Calculated properties

The reaction PH2(tBu) → C4H10P* + H* (by P-H scission, with the H going to the surface's O, opening one of the surface's Si-O bonds; PH2(tBu) = (tert-butyl)phosphine) on model SiOCH: methylated a-SiO2, 2.8 Si-CH3 nm⁻², 1.4 OH nm⁻² (1.45 nm² surface unit cell) was studied in r²SCAN+rVV10 (remark: one patch of a glass that a learned potential made; the slab may have a lower form), where its Bader charge of the reacting O atom at the transition state equals -1.54 e, its Bader charge of the reacting Si atom at the transition state equals 3.05 e, its Bader charge of the reacting P atom at the transition state equals 0.43 e and its Bader charge of the reacting H atom at the transition state equals 0.52 e.

Within LAK on r²SCAN geometries, an O atom (bonded to 1 In, 1 Ga and 1 Zn; to 2 In, 1 Ga and 1 Zn without the defect; 2.87 Å from the defect) at an O vacancy holding two H (charge +2; as one H on metal and a hydroxyl; the missing O was bonded to 1 In, 1 Ga and 1 Zn; nearest metals In at 2.0 Å, Ga at 2.0 Å, Zn at 2.5 Å, Zn at 2.9 Å and Ga at 2.9 Å) in amorphous InGaZnO4 generated with a cooling rate of 3 K/ps (remark: such values missed their lab check; a learned potential made the glass; the sign means little, as η is near 1) is found to have a ¹⁷O quadrupolar coupling constant C_Q of 2.80 MHz.

hcp-Ru STGB (10-12)[1-210] with Co solute (Ru-site substitution, d = 1.3 Å from the GB plane, GB area per solute 0.69 nm²) was studied in DFT-r2SCAN (remark: this method missed its lab check), where its impurity segregation energy with respect to the substitutional position in bulk Ru (negative = attractive) equals -0.17 eV.

adsorbed SiH2OC(CH3)(CHC(CH3)(O)) on Mo(110) was studied in RPBE//rev-vdW-DF2 (remark: the same calculation in rev-vdW-DF2 missed its lab check), where its ΔE_form (ref. CH4(g), H2O(g), SiH4(g), H2(g)) equals 4.18 eV.